ωB97M-V//PBE0-D3(BJ) gives the gas-phase reaction AlH3(NEtMe2) → AlH(NEtMe2) + H2 (remark: not checked against measurements) an enthalpy of activation at 298 K (one step) of 273.2 kJ/mol, a ΔG^‡ for one step at 298 K, 1 bar of 274 kJ/mol, a ΔG^‡ for one step at 500 K, 1 bar of 274 kJ/mol and a ΔG^‡ for one step at 700 K, 1 bar of 274 kJ/mol.

CCSD(T)//PBE0-D3(BJ) gives the gas-phase reaction Al(N(CH3)2)2Cp → Al(CH3NCH2)Cp + HN(CH3)2 (remark: the same calculation in ωB97M-V missed its lab check on main-group barriers; the saddle lies below the separated products) an activation enthalpy at 298 K (one step) of 217.2 kJ/mol.

PBE0-D3(BJ)//ωB97X-D3(BJ) predicts that the gas-phase reaction Si(CH3)2(N(CH3)2)2 + Si(OH)2(OSiH3)2 → Si(CH3)2(N(CH3)2)(OSi(OH)(OSiH3)2) + HN(CH3)2 (second reactant: a molecular model of a geminal silanol; surface modeled: silica) (remark: not checked against measurements; part of the path wasn't followed, so the barrier may be higher) has an enthalpy barrier at 298 K with respect to the free reactants on the singlet potential energy surface of 21.8 kJ/mol.

r2SCAN-D4//ωB97X-D3(BJ) predicts that AlF$_{3}$ + SiH$_{3}$ → AlF$_{2}$ + SiH$_{3}$F (abstraction, gas phase) (remark: the same calculation in ωB97M-V missed its lab check on activation energies; the saddle lies below the separated products) has an enthalpic barrier at 298 K from infinitely separated reactants along the doublet reaction path of -3.7 kJ/mol.

r2SCAN-D4//ωB97X-D3(BJ) (ωB97X-V for some structures) gives the gas-phase oxidative addition Ru(cymene) + NH3 → RuH(cymene)(NH2) (cymene: p-cymene) (remark: the same calculation in ωB97M-V missed its lab check on activation energies) an enthalpy barrier at 298 K with respect to the free reactants on the singlet potential energy surface of -11.1 kJ/mol.

CCSD(T)//PBE0-D3(BJ) predicts that the gas-phase reaction Al(N(CH3)2)2(iPr-amd) → AlH(N(CH3)2)(iPr-amd) + CH3NCH2 (iPr-amd: N,N'-diisopropylacetamidinate) (remark: the same calculation in ωB97M-V missed its lab check on main-group barriers) has an activation enthalpy at 298 K (one step) of 218.5 kJ/mol.

PW6B95-D3(BJ)//ωB97X-D3(BJ) predicts that SiCl(CH$_{3}$)$_{3}$ + HI → SiI(CH$_{3}$)$_{3}$ + HCl (gas-phase protonolysis) (remark: the same calculation in ωB97M-V missed its lab check on activation energies) has an enthalpy barrier at 298 K with respect to the free reactants on the singlet potential energy surface of 146.4 kJ/mol.

PBE0-D3(BJ) predicts that the gas-phase reaction Bi(OiPr)3 → Bi(OH)(OiPr)2 + propene (remark: not checked against measurements) has an enthalpy of activation at 298 K (one step) of 239.3 kJ/mol and a molar entropy of activation for one step at 298 K and 1 bar of 17 J/(mol K).

ωB97M(2)//ωB97M-V predicts that the gas-phase reaction Zr(OiPr)4 → ZrH(OiPr)3 + Me2CO (remark: not checked against measurements; the saddle lies below the separated products) has an enthalpy of activation at 298 K (one step) of 185.8 kJ/mol.

ωB97M-V//PBE0-D3(BJ) predicts that the gas-phase reaction SiH2Cl2 + HF → SiH2FCl + HCl (remark: not checked against measurements; the barrier from the reactants' complex may be much higher) has a single-step enthalpy barrier at 298 K from separated reactants of 98.0 kJ/mol, a single-step activation free energy from separated reactants at 298 K and 1 bar of 138 kJ/mol, a single-step activation free energy from separated reactants at 500 K and 1 bar of 166 kJ/mol and a single-step activation free energy from separated reactants at 700 K and 1 bar of 194 kJ/mol.

PBE0-D3(BJ) gives the gas-phase reaction Hf(OEt)4 + H2O → Hf(OH)(OEt)3 + EtOH (remark: not checked against measurements; the saddle lies below the separated products; the reactants first form a complex; the barrier from the reactants' complex may be much higher) a single-step enthalpy barrier at 298 K from separated reactants of -14.8 kJ/mol and an activation entropy at 298 K and 1 bar for a single step, relative to separated reactants of -176 J/(mol K).

PBE0-D3(BJ) gives the gas-phase reaction SiMe3(NHSiMe3) + NH3 → SiMe3(NH2) + SiMe3(NH2) (remark: not checked against measurements; the barrier from the reactants' complex may be much higher) a single-step enthalpy barrier at 298 K from separated reactants of 152.8 kJ/mol and an activation entropy at 298 K and 1 bar for a single step, relative to separated reactants of -164 J/(mol K).

CCSD(T)//PBE0-D3(BJ) predicts that the gas-phase reaction BiH3 → BiH + H2 (remark: not checked against measurements; the products need a change of spin) has an enthalpy of activation at 298 K (one step) of 107.3 kJ/mol.

r2SCAN-D4//PBE0-D3(BJ) gives the gas-phase reaction Fe(hfac)3 + H2O → Fe(OH)(hfac)2 + Hhfac (hfac: hexafluoroacetylacetonato) (remark: not checked against measurements; the saddle lies below the separated products; a ground state's spin is unsure; the barrier from the reactants' complex may be much higher) a single-step enthalpy barrier at 298 K from separated reactants of 63.8 kJ/mol.

PW6B95-D3(BJ)//ωB97X-D3(BJ) gives the gas-phase reaction HF + Si(OSiH3)3 → H + SiF(OSiH3)3 (second reactant: a molecular model of an E′ centre, which is a threefold Si with an unpaired electron; surface modeled: silica) (remark: not checked against measurements) an enthalpic barrier at 298 K from infinitely separated reactants along the doublet reaction path of 45.7 kJ/mol.

optB88-vdW//ωB97M-V gives the gas-phase reaction Si3H8 → Si2H6 + SiH2 (remark: the same calculation in ωB97M-V missed its lab check on main-group barriers; the saddle lies below the separated products) an activation enthalpy at 298 K (one step) of 159.9 kJ/mol.

ωB97M-V//ωB97X-D3(BJ) gives the gas-phase reaction MoCl5 + Si(OCH3)(OSiH3)3 → Mo(OSi(OSiH3)3)Cl4 + CH3Cl (second reactant: a molecular model of a methoxy group; surface modeled: silica) (remark: not checked against measurements) an enthalpic barrier at 298 K from infinitely separated reactants along the doublet reaction path of 142.4 kJ/mol.

CCSD(T)//ωB97X-D3(BJ) gives the gas-phase ligand-exchange reaction NbF$_{5}$ + SiH$_{2}$I$_{2}$ → NbF$_{4}$I + SiH$_{2}$FI (remark: not checked against measurements; its basis overbinds saddles with such heavy atoms, so the barrier is probably too low) an enthalpy barrier at 298 K with respect to the free reactants on the singlet potential energy surface of 43.1 kJ/mol.

CCSD(T)//PBE0-D3(BJ) gives the gas-phase reaction NbBr5 + H2O → NbBr4(OH) + HBr (remark: not checked against measurements; the barrier from the reactants' complex may be much higher) a single-step enthalpy barrier at 298 K from separated reactants of 20.2 kJ/mol.

RPBE//PBE0-D3(BJ) predicts that the gas-phase reaction Al(CH3CH(CH2)CH3)2Cl → AlH(CH3CH(CH2)CH3)Cl + CH3C(CH2)CH3 (remark: the same calculation in ωB97M-V missed its lab check on main-group barriers) has an activation enthalpy at 298 K (one step) of 100.4 kJ/mol.

PBE0-D3(BJ) gives the gas-phase reaction GaH2(vinyl) → GaH + C2H4 (remark: not checked against measurements) an enthalpy of activation at 298 K (one step) of 245.4 kJ/mol and a molar entropy of activation for one step at 298 K and 1 bar of 7 J/(mol K).

PBE0-D3(BJ)//ωB97X-D3(BJ) predicts that the gas-phase reaction Hf(CH3)2Cp2 + C6H5OH → Hf(OC6H5)(CH3)2Cp + CpH (second reactant: a molecular model of a phenolic hydroxyl; surface modeled: an oxidised carbon mask, or a resist) (remark: not checked against measurements; part of the path wasn't followed, so the barrier may be higher) has an enthalpy barrier at 298 K with respect to the free reactants on the singlet potential energy surface of 65.8 kJ/mol.

PBE0-D3(BJ) gives the gas-phase reaction BiEt3 + NH3 → BiEt2(NH2) + C2H6 (remark: not checked against measurements; the barrier from the reactants' complex may be much higher) a single-step enthalpy barrier at 298 K from separated reactants of 170.4 kJ/mol and an activation entropy at 298 K and 1 bar for a single step, relative to separated reactants of -144 J/(mol K).

PBE0-D3(BJ) predicts that the gas-phase reaction Si3H8 + HF → SiH(SiH3)2F + H2 (remark: not checked against measurements; the barrier from the reactants' complex may be much higher) has a single-step enthalpy barrier at 298 K from separated reactants of 125.6 kJ/mol and an activation entropy at 298 K and 1 bar for a single step, relative to separated reactants of -134 J/(mol K).

ωB97M(2)//PBE0-D3(BJ) gives the gas-phase reaction TeEt2 + HF → TeEtF + C2H6 (remark: not checked against measurements; the barrier from the reactants' complex may be much higher) a single-step enthalpy barrier at 298 K from separated reactants of 217.6 kJ/mol.

r2SCAN-D4//ωB97X-D3(BJ) predicts that the gas-phase reaction Hf(CH3)2Cp2 + SiH(OSiH3)3 → HfH(CH3)Cp2 + Si(CH3)(OSiH3)3 (second reactant: a molecular model of a hydride; surface modeled: silica) (remark: not checked against measurements) has an enthalpy barrier at 298 K with respect to the free reactants on the singlet potential energy surface of 65.6 kJ/mol.

CCSD(T)//PBE0-D3(BJ) predicts that the gas-phase reaction ZrEt(OMe)3 → ZrH(OMe)3 + C2H4 (remark: not checked against measurements) has an enthalpy of activation at 298 K (one step) of 138.2 kJ/mol.

ωB97M(2)//PBE0-D3(BJ) gives the gas-phase reaction AlH2(OtBu) → AlH2(OH) + Me2C=CH2 (remark: not checked against measurements) an enthalpy of activation at 298 K (one step) of 249.8 kJ/mol.

PBE0-D3(BJ) gives the gas-phase reaction Hf(nBu)(NMe2)3 → HfH(NMe2)3 + C4H8 (C4H8: 1-butene) (remark: not checked against measurements) an enthalpy of activation at 298 K (one step) of 133.4 kJ/mol and a molar entropy of activation for one step at 298 K and 1 bar of -14 J/(mol K).

RPBE//PBE0-D3(BJ) gives the gas-phase reaction SiI3N(C(CH3)(NCH(CH3)2))(CH(CH3)2) → CH3CH(CH3)NC(CH3)NC(CH3)CH3 + SiHI3 (remark: the same calculation in ωB97M-V missed its lab check on main-group barriers) an activation enthalpy at 298 K (one step) of 187.3 kJ/mol.

ωB97M-V gives the gas-phase reaction Ga(acac) + H2O → Ga(OH) + Hacac (acac: acetylacetonato) (remark: not checked against measurements; the saddle lies below the separated products; the barrier from the reactants' complex may be much higher) a single-step enthalpy barrier at 298 K from separated reactants of 15.4 kJ/mol, a single-step activation free energy from separated reactants at 298 K and 1 bar of 56 kJ/mol, a single-step activation free energy from separated reactants at 500 K and 1 bar of 86 kJ/mol, a single-step activation free energy from separated reactants at 700 K and 1 bar of 116 kJ/mol and an activation entropy at 298 K and 1 bar for a single step, relative to separated reactants of -138 J/(mol K).

CCSD(T)//ωB97X-D3(BJ) predicts that the gas-phase reaction Al(CH3)3 + cyclo[CH2SiH2CH2SiH2] → Al(CH2SiH2CH2SiH2CH3)(CH3)2 (second reactant: a molecular model of a carbosilane ring of two Si; surface modeled: a low-k organosilicate) (remark: not checked against measurements) has an enthalpy barrier at 298 K with respect to the free reactants on the singlet potential energy surface of 95.5 kJ/mol.